First-principles data

Calculations on Pd5InSi (P4/mmm, #123) with DFT (r2SCAN) yield a shear modulus of 59 GPa and a Young's modulus of 157 GPa.
Calculations on Sc3UN4 (Cmmm, #65) with DFT (r2SCAN) yield a magnetic moment of 0.00 μB per atom.
Calculations on the ZrIr(111) surface (Cmcm, #63) with DFT (r2SCAN) yield a surface energy of 1.86 J/m².
With DFT (r2SCAN), we obtain for Lu2CH2 (P-3m1) a volume of 12.5 Å³ per atom.
Calculations on Mg2Mn3O8 (P63mc, #186) with r2SCAN+U yield a density of 4.28 g/cm³ and an energy above competing phases of 21 meV/atom.
With DFT (r2SCAN), we obtain for BaCuScS3 (Cmcm) a formation energy of -1.90 eV per atom.
With DFT (r2SCAN), we obtain for Ta2MoIr (Fm-3m, #225) a volume of 16.2 Å³ per atom.
With the study of a defect (r2SCAN, against HSE06's band edges), we obtain for a C-on-P substitution (C_P) in LaP7 (P21/c, #14) a defect's formation energy in mid-gap, under the growth that favours it of 1.69 eV.